Computed values

V2CPb [No. 194]; LDA (remark: doubtful: it includes the strain energy of another functional's geometry); formation energy: -0.26 eV/atom